Calculated properties

The recoil ejection of Cu from the surface of clean Cu(100) (θ = 25° from the outward normal, φ random over open azimuths, highest atom Cu with 8 Cu-Cu surface bonds, ER = 6.872 eV, 1.01 nm² cell, T = 0 K, one trajectory) was studied in r2SCAN molecular dynamics (remark: may be off, as the trajectory didn't conserve energy well), where its maximum attractive force on the departing Cu atom equals 1.59 eV/Å, its height gained by the copper atom at the force maximum equals 2.35 Å, its outgoing angle θ_out measured from the normal as the Cu gets clear of the surface equals 57 degrees, its lateral KE of the ejected Cu as it comes clear equals 1.51 eV, its kinetic energy Ek of the slab as the copper atom comes free of the surface equals 0.22 eV and its Δr_max of the slab atoms as the ejected Cu comes clear equals 0.31 Å.